Computed values

surface reaction Ta(CH3)3Cl2(ads) + SiH3(ads) → Ta(CH3)3Cl(ads) + SiH3Cl(ads) on Si-terminated TaSi2(10-12); optB88-vdW//rev-vdW-DF2 (remark: the same calculation in rev-vdW-DF2 missed its lab check; further bonds break past the saddle); activation barrier from the separately adsorbed reactants 1.38 eV
the aqueous cleavage of the Si-N bond of Si(OH)F2-NHSiH3 (a cluster model of silicon nitride) by HF2⁻, 3 further explicit waters, etchant at 1 mol/L, associative path; ωB97M-V/SMD//B3LYP-D4 (remark: this method missed its lab check; ωB97M-V's Si-N barriers are far below those from measured etch rates); gas-phase electronic part of the Gibbs energy barrier at 25 °C -106.9 kJ/mol; continuum solvation part of the Gibbs energy barrier at 25 °C 63.9 kJ/mol; zero-point part of the Gibbs energy barrier at 25 °C 9.6 kJ/mol; thermal enthalpy part of the Gibbs energy barrier at 25 °C -0.4 kJ/mol; entropic (-TΔS) part of the Gibbs energy barrier at 25 °C 54.1 kJ/mol
V_O complex with 2 N replacing 2 neighboring O, near the a-Al2O3/a-InGaZnO4 interface, 5.1 Å into the amorphous Al2O3 from interface 1; HISS (remark: one site in one model; includes a wider rearrangement of the stack; the same calculation in HSE06 missed its lab check); transition level above valence band of amorphous InGaZnO4 (+3/+2) 2.44 eV
In-Ga-Zn oxide (amorphous, 1:2:1 metal atomic ratio), O atom (bonded to 3 In and 1 Ga; 2.85 Å from the defect) at an O vacancy (charge +2; the missing O was bonded to 1 In, 2 Ga and 1 Zn; nearest metals Ga at 2.4 Å, Zn at 2.5 Å, In at 2.5 Å, Ga at 2.8 Å and Ga at 3.6 Å); r2SCAN meta-GGA (remark: not checked against measurements; a learned potential made the glass; without the cell's charged background, about 0.2 eV higher per unit of positive charge; with the core hole its sign may differ); initial-state O 1s binding-energy shift (relative to its element's mean in the defect-free film) 0.33 eV; initial-state O 1s binding-energy shift (relative to the same atom without the defect) 0.15 eV
gaseous SF3Cl, name: chlorotrifluorosulfur; ωB97M-V//ωB97X-D3(BJ); change in the cation's energy on relaxing from the neutral's geometry (the cation is in loosely held pieces) -1.73 eV; change in the anion's energy on relaxing from the neutral's geometry -1.74 eV
amorphous indium gallium zinc oxide (In:Ga:Zn = 10:1:1 in atomic ratio) with interstitial chlorine, at a site where it rests at charge -1 as a chloride ion, with Cl bonded to In at 2.48 Å, In at 2.51 Å, Fermi level at the conduction band minimum, against ½Cl2; HISS (remark: a learned potential made the glass; not checked against measurements; one site in one model; includes a lasting rearrangement of the glass); formation energy (charge -1) -1.59 eV
Al7BN8 (Cm), Si_B, an ordered alloy, in the growth that favours it most, with chemical potentials relative to the elements of 0 eV for Si and -0.51 eV for B; r2SCAN with HSE06 band edges (remark: the host itself is unstable; the chemical potentials are unsure; not checked against measurements); formation energy with Fermi level at valence band top (charge +1) -5.04 eV; formation energy with Fermi level in mid gap -2.50 eV
gas-phase dissociation Si(nBu)F2⁺ → SiF2⁺ + nBu; ωB97M-V//ωB97X-D3(BJ) (remark: not checked against measurements); dissociation energy at 0 K 5.44 eV
H abstraction from HCOOH* by Me-amd* yielding HCOO* and HMe-amd* on the (10-11) surface of ruthenium, HMe-amd: N,N'-dimethylacetamidine, Me-amd: N,N'-dimethylacetamidinate; rev-vdW-DF2 (remark: this method missed its lab check); activation barrier from the separately adsorbed reactants 0.56 eV
gas-phase EI fragmentation Ca(O2CH) + e⁻ → [O2CH]⁺ (rearrangement ion) + Ca + 2e⁻; B2GP-PLYP-D3(BJ)//ωB97X-D3(BJ) (remark: not checked against measurements); thermochemical threshold energy at 0 K 12.15 eV
amorphous GaZnO_x (Ga/Zn = 1/1), O atom (bonded to 2 Ga and 2 Zn; 3.48 Å from the defect) at interstitial H (charge -1; as a hydroxyl; nearest metals Ga at 2.4 Å, Ga at 2.5 Å, Zn at 2.5 Å, Ga at 2.7 Å and Ga at 2.9 Å); HSE06 on r2SCAN geometries (remark: such values missed their lab check; a learned potential made the glass; metals trap two of the electrons, and in HSE06 such forms are almost never as stable as charge +1; includes a lasting rearrangement of the glass); quadrupole coupling C_Q of ¹⁷O -4.29 MHz
gas-phase dissociative electron attachment e⁻ + Te(OH)(OMe) → Te(OH) + OCH3⁻; PBE0-D3(BJ)//ωB97X-D3(BJ) (remark: not checked against measurements); thermochemical threshold energy at 0 K 0.83 eV
gas-phase HCl activation by Co(CO)2(NO) through oxidative addition to yield CoHCl(CO)2(NO); PW6B95-D3(BJ)//ωB97X-D3(BJ) (remark: the same calculation in ωB97M-V missed its lab check on activation energies; spin-contaminated); activation enthalpy at 298 K (from separated reactants, singlet path) 22.2 kJ/mol
a-SiN:H with 20 at.% H (Si44N62H26 model), reaction Si-N + NH3 → Si-NH2 + H-N of one molecule with one Si-N bond, at one 1.78 Å bond picked for a low transition state, with the attacked Si bonded to 1 H and 3 N, and the leaving N to 3 Si at angles of 107° and 120° to the bond; r2SCAN+rVV10 (remark: this method missed its lab check on reaction energies; the glass is a bond-switching model); reaction energy (from the free gas and the empty glass, negative if favourable) -0.77 eV
hexagonal ZnO (P63mc) with Hf substituting for 6.25% of the Zn atoms (2.6×10²¹ cm⁻³), periodic array of neutral dopants, at the undoped r2SCAN lattice, no spin-orbit coupling; r2SCAN meta-GGA (remark: the same calculation in HSE06 missed its lab check); calculated change in the band gap (undoped host with as many electrons in jellium) -0.115 eV; rise of the absorption edge (undoped host with as many electrons in jellium) 2.667 eV; optical effective mass (undoped host with as many electrons in jellium) 0.705 m_e; unscreened plasma energy (undoped host with as many electrons in jellium) 3.22 eV
α-Si3N4 (P31c), Mg_i, in the growth that favours it most, with chemical potentials relative to the elements of -1 eV for Mg; r2SCAN with HSE06 band edges (remark: a lower state may be missing; not checked against measurements); formation energy with Fermi level at valence band top (charge +2) -3.76 eV; formation energy with Fermi level at valence band top (charge +1) 0.90 eV; formation energy with Fermi level at valence band top (charge 0) 5.27 eV; formation energy with Fermi level in mid gap 2.37 eV
the reaction Al(CH3)2Br* → Al(CH3)2* + Br* on Al/Sc-terminated Al3Sc(111); harmonic transition-state theory on r2SCAN+rVV10//rev-vdW-DF2 (remark: the same calculation in rev-vdW-DF2 missed its lab check on barriers; the saddle is mainly another motion than the bond's breaking); log10 of the forward rate constant in s⁻¹ (200 °C) 10.2; log10 of the forward rate constant in s⁻¹ (300 °C) 10.6; log10 of the forward rate constant in s⁻¹ (400 °C) 10.8; log10 of the backward rate constant in s⁻¹ (300 °C, per site at unit coverages) 8.0; log10 of the reaction probability per collision from the gas (300 °C) 0.0
Si0.5Ge0.5(100)-(2×1), one H per dimer atom, with 4.9 HF nm⁻² adsorbed, 1.23 nm² cell; HSE06//r2SCAN+rVV10 (remark: a rebuilt layer, which a real surface needn't reach; one random arrangement of the alloy; r2SCAN+rVV10 missed its lab check on level shifts); highest occupied level of the slab (relative to vacuum) -5.80 eV; lowest unoccupied level of the slab (relative to vacuum) -3.73 eV
the gas-phase silylation TaCl5 + SiH4 → Ta(SiH3)Cl4 + HCl; transition-state theory with Eckart tunneling on CCSD(T)//ωB97X-D3(BJ) (remark: not checked against measurements; its basis overbinds saddles with such heavy atoms, so the barrier is probably too low); log10 of the rate constant in cm³ molecule⁻¹ s⁻¹ (100 °C, high-pressure limit) -33.5; log10 of the rate constant in cm³ molecule⁻¹ s⁻¹ (200 °C, high-pressure limit) -29.0; log10 of the rate constant in cm³ molecule⁻¹ s⁻¹ (300 °C, high-pressure limit) -26.0; log10 of the rate constant in cm³ molecule⁻¹ s⁻¹ (400 °C, high-pressure limit) -23.9
otherwise H-covered 4H-SiC(0001) with bilayer steps, reaction PH3(g) → PH2* + H* (dissociative adsorption; PH2 goes to the Si atom and H to the C atom) at an atom of a step's edge and a top atom bonded to it (bare C and bare Si), 2.62 nm² cell; r2SCAN+rVV10; length of the new P-Si bond in the product 2.27 Å; length of the new H-C bond in the product 1.10 Å
α-Al2O3 (R-3c), Fe_i, charge +2, no free-carrier scattering, averaged over directions; HSE06 (partly with r2SCAN force constants) + T-matrix and Boltzmann transport (remark: the same calculation in r2SCAN missed its lab check on dopants that give free carriers; the defect's scattering is probably a little low); lattice thermal conductivity at 300 K (1e17 defects/cm³) 37.3 W/(m K); lattice thermal conductivity at 300 K (1e18 defects/cm³) 37.2 W/(m K); lattice thermal conductivity at 300 K (1e19 defects/cm³) 36.2 W/(m K); lattice thermal conductivity at 300 K (1e20 defects/cm³) 29.7 W/(m K); lattice thermal conductivity at 300 K (1e21 defects/cm³) 16.1 W/(m K)
Pca2₁ Hf0.5Zr0.5O2 with Y on 12.5% and Ta on 12.5% of the cation sites, stress-free, one quasi-random Hf12Zr12Y4Ta4O64 cell, uniform polarization reversal with the polar and spacer layers swapping roles; r2SCAN+rVV10 (remark: not checked against measurements; another path to the same state is lower); switching barrier 72.2 meV per formula unit
non-crystalline Ga2O3, O atom (bonded to 3 Ga; 3.03 Å from the defect) at an O vacancy (charge 0; the missing O was bonded to 3 Ga; nearest metals Ga at 1.6 Å, Ga at 1.6 Å, Ga at 1.9 Å, Ga at 3.4 Å and Ga at 3.5 Å); HSE06 on r2SCAN geometries (remark: such values missed their lab check; a learned potential made the glass); quadrupole coupling C_Q of ¹⁷O 5.22 MHz
Cl2 adsorbed on bare θ-TaN(0001), ending in Ta, coverage 1.12 per nm², reacted: split into 2 × Cl (on Ta), 1 Cl-Cl bond opened; r2SCAN+rVV10 (remark: this method missed its lab check; the surface is metastable, as it has a lower form); reactive adsorption energy from the gas (negative if exothermic) -7.86 eV
gas-phase dissociative ionization e⁻ + Co(allyl)(CO)3 → Co(CO)3 + allyl⁺ + 2 e⁻; PBE0-D3(BJ)//ωB97X-D3(BJ) (remark: not checked against measurements; the double hybrid and the other functionals disagree); thermochemical threshold energy at 0 K 10.25 eV
amorphous GaZnO_x (Ga/Zn = 1/5), Ga atom (bonded to 4 O; 3.03 Å from the defect) at an O vacancy holding one H (charge +1; as H on metal; the missing O was bonded to 2 Ga and 1 Zn; nearest metals Ga at 1.7 Å, Zn at 1.8 Å, Ga at 3.0 Å, Zn at 3.5 Å and Zn at 3.5 Å); r2SCAN meta-GGA (remark: such values missed their lab check; a learned potential made the glass; includes a lasting rearrangement of the glass; the sign means little, as η is near 1); quadrupole coupling C_Q of ⁷¹Ga -12.2 MHz; field-gradient asymmetry η 0.95
In-Ga-Zn oxide (amorphous, 1:1:2 metal atomic ratio), O atom (neighbours Ga at 1.84 Å (which has 5 O), Zn at 1.98 Å (4 O), In at 2.11 Å (5 O), In at 2.35 Å (6 O)), defect-free, quenched sample 3, 1 eV broadening, energy scale calibrated to ZnO's measured peak; r2SCAN with a full core hole (remark: such values missed their lab check; a learned potential made the glass); onset of the O K-edge absorption (where the cross-section reaches 0.25 Mb) 532.33 eV; centroid of the O K-edge absorption (over 528 to 548 eV) 538.79 eV; peak energy of the O K-edge absorption (1st of 2 peaks) 535.6 eV; peak energy of the O K-edge absorption (2nd of 2 peaks) 541.9 eV
gaseous CHClBr2, name: dibromochloromethane; binary-encounter-Bethe (BEB) theory on Hartree-Fock orbitals with an ωB97M-V threshold (remark: not checked against measurements); peak total electron-impact ionization cross section 12.7 Å²; electron energy at the peak of the ionization cross section 67 eV
AlN (wurtzite), Gd content 16.7% of cation sites, (0001) film at -2% biaxial strain, one quasi-random Al40Gd8N48 cell; DFT-LDA (remark: the same calculation in r2SCAN+rVV10 missed its lab check); optical permittivity perpendicular to c 5.21; optical permittivity along c 5.37
TlCu2S2 (I4/mmm), r2SCAN structure; LAK + Boltzmann transport with a constant mean free path (remark: not checked against measurements); transverse orbital magnetoresistance Δρ/ρ (averaged over three axes, with field times mean free path at 100 T nm) 0.80 %; transverse orbital magnetoresistance Δρ/ρ (averaged over three axes, with field times mean free path at 1000 T nm) 35 %; longitudinal orbital magnetoresistance Δρ/ρ (averaged over three axes, with field times mean free path at 100 T nm) 0.48 %; longitudinal orbital magnetoresistance Δρ/ρ (averaged over three axes, with field times mean free path at 1000 T nm) 19 %
amorphous In-Ga-Zn oxide (In:Ga:Zn = 2:3:1), Zn atom (bonded to 5 O; 3.56 Å from the defect) at an O vacancy (charge +2; the missing O was bonded to 1 In, 2 Ga and 1 Zn; nearest metals Ga at 1.9 Å, Ga at 2.2 Å, Zn at 2.3 Å, In at 2.7 Å and Ga at 3.0 Å); r2SCAN meta-GGA (remark: such values missed their lab check; a learned potential made the glass); quadrupole coupling C_Q of ⁶⁷Zn 25.2 MHz; field-gradient asymmetry η 0.35
gas-phase dissociative ionization e⁻ + GeH(OMe)2 → Ge(OMe)2⁺ (rearranged) + H + 2 e⁻; CCSD(T)//ωB97X-D3(BJ) (remark: not checked against measurements); thermochemical threshold energy at 0 K 10.08 eV